Crystal  Symmetry  System  Method  Result
MoHfC2  P-3m1  on the lattice of MoCrC2  PBEsol  electronic DOS in a window of about ±0.2 eV centered on the Fermi energy 0.622 states/eV per atom; Fermi-surface average of vF 3.489 10⁵ m/s
monoclinic HfMgSi2O7  C2, no. 5  ε_biax = +2.4% in the (010) plane  PBE  V/N 12.1 A^3/atom
monoclinic ordered NiGe0.5Si0.5  P21/m, no. 11  ε_biax = -1% in the (001) plane  MACE-MPA-0 (machine-learned potential)  V/N 12.8 A^3/atom
orthorhombic SnPbCsI5  Fmmm, no. 69  -0.5% [010] uniaxial strain  PBE  longest Cs bond length in the first coordination shell 4.261 Å; mean strain normal to the load axis 0.112 %
monoclinic InAg2  Cm, no. 8  ε_biax = +2.4% in the (001) plane  r2SCAN  cell length a 14.81 Å; b lattice parameter 3.228 Å; lattice parameter c 4.922 Å; crystal density 9.386 g cm⁻³; average nearest-neighbour interatomic distance 2.927 Å; smallest first-neighbour distance of indium 2.901 Å
orthorhombic Zn3CTe  Pmmm, no. 47  at p = 4 GPa  LDA  cell length a 3.279 Å; b lattice parameter 3.786 Å; lattice parameter c 6.333 Å; crystal density 7.092 g cm⁻³; average nearest-neighbour interatomic distance 2.126 Å; smallest first-neighbour distance of tellurium 2.659 Å
tetragonal ordered Mg0.5Zn0.5O  P-4m2, no. 115  ε_biax = +2.4% in the (100) plane  rigid-ion Morse (force field)  E_strain 8.957 meV/atom; mean in-plane stress σ∥ (positive = tensile) 5.082 GPa
cubic zirconium monophosphide  -  at p = 7.5 GPa  LDA  electronic DOS in a window of about ±0.2 eV centered on the Fermi energy 0.422 states/eV per atom; Fermi-surface average of vF 8.291 10⁵ m/s
tetragonal NiCoRu  I4mm, no. 107  lattice fixed to that of FeCoNi  r2SCAN  electronic DOS in a window of about ±0.2 eV centered on the Fermi energy 1.048 states/eV per atom; Fermi-surface average of vF 3.754 10⁵ m/s; spin polarization near EF -17.32 %
monoclinic TlGeI3  P21/m, no. 11  -  LDA  hole conductivity effective mass (directional harmonic mean) 1.055 m₀
C15 W2Zr  -  ε_biax = -1.2% in the (001) plane  PW91+SOC  electronic DOS in a window of about ±0.2 eV centered on the Fermi energy 0.537 states/eV per atom
Ga3TeS2  -  isolated sheet  HSE06@PBE  E_vac − E_CBM 3.70 eV
hexagonal ordered W0.5Mo0.5O2  P-6m2, no. 187  -  PBE+U+D3(BJ)  V/N 11.5 A^3/atom
PbZnSe2  P3m1  at 1 GPa  PBE  V/N 30.0 A^3/atom
rhombohedral AgYOS  R3m, no. 160  -  SevenNet-0 (machine-learned potential)  bulk modulus 73 GPa
tetragonal barium orthotitanate  I4/mmm, no. 139  -  optB88-vdW  G_VRH 57.69 GPa; VRH-averaged elastic modulus E 146.4 GPa; second-order elastic constant C11 201.2 GPa; second-order elastic constant C12 74.41 GPa; second-order elastic constant C13 61.77 GPa